Simulation summary

alpha-Al2O3, interstitial iron (Fe_i), charge +1, spin 3/2, about Ci symmetry, nucleus: Al with 6 O at 1.84 to 1.97 Å, 3.68 Å from the atom with the most spin, mean of 2 alike / r2SCAN on HSE06 geometries (remark: the sign means little, as η is near 1) / quadrupole coupling constant C_Q(²⁷Al): -2.25 MHz